First-principles data

* the reaction CH3CH* → CH2CH* + H* on Ni/Si-terminated NiSi(111): harmonic transition-state theory on r2SCAN+rVV10//rev-vdW-DF2 (remark: the same calculation in rev-vdW-DF2 missed its lab check on barriers) log10 kf(200 °C) in s⁻¹ 0.5, log10 kf(300 °C) in s⁻¹ 2.6, log10 kf(400 °C) in s⁻¹ 4.1, log₁₀(k_−1/s⁻¹), reverse step, per site with θ = 1 for each reacting adsorbate, T = 300 °C -4.7
* gaseous PhCOOH, name: benzoic acid: binary-encounter-Bethe (BEB) theory on Hartree-Fock orbitals with an ωB97M-V threshold σ_max (total electron-impact ionization) 16.1 Å²
* slab model of the orthorhombic Pca21 HfO2 (111) surface (free-standing, 4 cation layers), polar axis c, bare: PBEsol on r2SCAN+rVV10 geometries (remark: not checked against measurements; includes the effect of the field from its faces' net charge) surface excess energy per unit area relative to the parent crystal, averaged over both sides 1.386 J/m², energy difference E − Em (m: bulk monoclinic P21/c phase) 545.6 meV per cation
* removal of one bromine atom from an isolated CFClBr2 molecule to leave CFClBr: B2GP-PLYP-D3(BJ)//ωB97X-D3(BJ) (remark: not checked against measurements) D_0 2.44 eV
* α-cristobalite SiO2(101) surface with 4.9 single silanol groups per nm², surface O atom (bonded to H, and to C of the adsorbate; accepting an H bond from O, donating an H bond to O; 1.2 Å above the adsorbate-free surface's top heavy atom) beside reacted MeCHO (turned into C2H5O2 (with OH from the slab, on Si)), coverage 0.61 per nm²: r2SCAN ΔSCF on r2SCAN+rVV10 geometries (remark: its lab check passed, but had no case like this; other products may be lower) oxygen 1s ionisation energy referred to the adsorbate-free surface's vacuum level after calibration against a single measured line 538.55 eV, oxygen 1s core-electron binding energy shift (ΔCEBE) from the same level in the substrate 0.58 eV, initial-state O 1s chemical shift referenced to the substrate signal 0.18 eV, final-state contribution to the O 1s core-level shift relative to the substrate peak 0.40 eV
* wurtzite Al0.75Sc0.25N(0001) thin-film capacitor with its top and bottom W(110) electrodes shorted together, 8 cation planes thick, ordered alloy with zigzag chains of the rarer cation, bcc W strained to fit the film, abrupt single-domain model: TASK on r2SCAN+rVV10 geometries (remark: the same calculation in r2SCAN+rVV10 missed its lab check; the electrode is strained by up to 6.7%; includes any change in the interface's bonding) ΔΦB for electrons (P away from electrode − P toward electrode) -0.96 eV
* reaction Ta(N(CH3)2)(NH3)* → Ta(N(CH3)2)* + NH3* on N-terminated ε-TaN(10-11): RPBE//rev-vdW-DF2 (remark: this method puts whole depositions too far uphill) reaction energy with each species adsorbed separately -0.49 eV
* ZrF4 (β polymorph), (-111) surface, ligand transfer F* + SiHCl(CH3)2 → Cl* + SiHF(CH3)2, which hands Cl to a top Zr atom (originally bonded to 6 F), 1.80 nm² cell: r2SCAN+rVV10 Cl-Zr separation at the saddle point (bond formed in the reaction) 2.56 Å, Si-F separation at the saddle point (bond formed in the reaction) 1.96 Å, interatomic Si-Cl distance in the activated complex (bond cleaved by the reaction) 2.43 Å, interatomic F-Zr distance in the activated complex (bond cleaved by the reaction) 2.06 Å, minimum possible magnitude of the TS imaginary frequency 177 1/cm
* CoSi (cobalt silicide) (#198), random distribution of Si on the Co sublattice, 3.1 per 100 lattice sites, or 6% of the Co sites: PBEsol typical Co–Co NN distance 2.68 Å, typical separation of Co from its nearest Si neighbour 2.29 Å, typical Si–Si NN distance 2.60 Å
* fluorinated rutile SnO2(110), with 4.7 terminal F and 4.7 bridging F per nm², after replacing 4.7 O per nm² by 2 F each, 1.29 nm² cell: r2SCAN+rVV10 (remark: a rebuilt layer, which a real surface needn't reach; sensitive to the slab's thickness) average Bader charge before modification on lifted surface Sn bonded to 2 added F 2.68 e, mean Bader charge of lifted surface Sn bonded to 2 F from the added atoms, after modification 2.77 e, mean length of the intact back bonds to F, O before the modification (lifted surface Sn bonded to 2 F of the added atoms) 2.059 Å, mean length of the intact back bonds to F, O after the modification (lifted surface Sn bonded to 2 F of the added atoms) 2.092 Å
* TiI4 adsorbate on (021)-oriented C49 TiSi2 terminated by its Si plane (lattice constants a < c < b): rev-vdW-DF2 (remark: the surface itself rearranges) smallest bond length between Ti of the adsorbate and Si of the surface 2.48 Å, shortest adsorbate-surface Ti-Ti bond length 3.33 Å, smallest bond length between I of the adsorbate and Ti of the surface 2.92 Å, smallest bond length between I of the adsorbate and Si of the surface 2.73 Å, max. Ti-I bond length (adsorbate) 2.86 Å
* ligand-exchange pathway from WOF4 + Zn(C2H5)2 to WO(C2H5)F3 + Zn(C2H5)F in the gas phase: transition-state theory with Eckart tunneling on ωB97M-V//ωB97X-D3(BJ) (ωB97X-V for some structures) (remark: not checked against measurements) high-pressure-limit log₁₀(reaction efficiency per collision) at 100 °C -8.0, high-pressure-limit log₁₀(reaction efficiency per collision) at 200 °C -7.6, high-pressure-limit log₁₀(reaction efficiency per collision) at 300 °C -7.3, high-pressure-limit log₁₀(reaction efficiency per collision) at 400 °C -7.1